First-principles data

When As_Ga at the Ga core of the Lomer edge dislocation in GaP [No. 216] (Burgers vector 1/2⟨110⟩, line along ⟨110⟩, glide plane (001), core structure: 5/7 ring, one defect per 15.4 Å of line) is calculated with DFT (r2SCAN) (remark: the crystal between the cell's cores is strongly sheared), the shortest bond length of As at the dislocation core in the +2 charge state is 2.32 Å, the net atomic charge of As at the dislocation core from Löwdin population analysis, charge state +2 is 0.31 e, the lowest-energy site to core center distance (q = +2) is 2.2 Å and the excess Voronoi cell volume in the defect-free core at its preferred segregation site (charge state +2) is 3.7 %.